Computed values

With MACE-MPA-0 (machine-learned potential), we obtain for beta-molybdenum monoboride (+3.6% biaxial (100) strain at constant perpendicular cell length) (remark: without LO-TO splitting) a top zone-centre optical mode of 535 cm-1.